| crystal | symmetry | case | theory | remark | result |
|---|---|---|---|---|---|
| Li1 Ti1 | P4/nmm, tetragonal | - | r2SCAN | - | D(E) averaged from about 0.2 eV below to about 0.2 eV above E_F 0.805 states/eV per atom |
| Ca2Y2CSb2 | P-6m2 | on the lattice of Ca2Y2CAs2 | r2SCAN | doubtful | D(E) averaged from about 0.2 eV below to about 0.2 eV above E_F 0.048 states/eV per atom |
| ordered Sn0.5Ge0.5 | F-43m, cubic | - | MS2 | doubtful | D(E) averaged from about 0.2 eV below to about 0.2 eV above E_F 0.017 states/eV per atom |
| ErZn | Pm-3m | on the lattice of LaZn | PBEsol | - | D(E) averaged from about 0.2 eV below to about 0.2 eV above E_F 2.829 states/eV per atom; mean Fermi velocity ⟨v_F⟩ 1.199 10⁵ m/s; spin polarisation of the electronic states near the Fermi level -75.94 %; maximum atom-resolved spin moment 2.416 μ_B |
| SnAl3 | Cmmm | - | PBE | - | D(E) averaged from about 0.2 eV below to about 0.2 eV above E_F 0.465 states/eV per atom |
| N3 Ta2 V1 | P-6, hexagonal | (0001) biaxial strain, ε_∥ = -2.25%, ε_⊥ = 0 | LDA | doubtful | D(E) averaged from about 0.2 eV below to about 0.2 eV above E_F 0.174 states/eV per atom |
| Hf1 Ni2 Si4 Ti1 | Pm, monoclinic | +2% uniaxial deformation along [100] | PBE | - | D(E) averaged from about 0.2 eV below to about 0.2 eV above E_F 0.565 states/eV per atom; total energy per atom referenced to zero strain 2.916 meV/atom; σ_uniaxial (tensile > 0) 3.527 GPa |
| LuYAu2Bi4 | P4mm | - | PBE | - | D(E) averaged from about 0.2 eV below to about 0.2 eV above E_F 0.433 states/eV per atom |